## alpha-cristobalite SiO₂ (101) surface carrying 4.9 × 10¹⁴ single silanols/cm², band of the antisymmetric Mo-Cl stretch of Cl bonded to Mo (one mode per cell) at the reacting site before the step O-MoCl4* + H2S → O-MoCl3(SH)* + HCl (earlier: MoCl5 binds at O-H and loses Cl as HCl), 1.6 nm² cell
r²SCAN+rVV10 results
remark: not checked against measurements
per-cell infrared absorption intensity for light polarized normal to the surface: 5.2 km/mol